Si(100)-(2×1), with one H on each dimer atom, band of the umbrella of CH3 bonded to Si (3 modes per cell) at the reacting site after the step Si-H* + SiMe3Cl → Si-SiMe3* + HCl, 1.2 nm² cell | PBEsol (remark: not checked against measurements; the product may have lower forms) | I_IR per cell (E ⊥ surface): 4.0 km/mol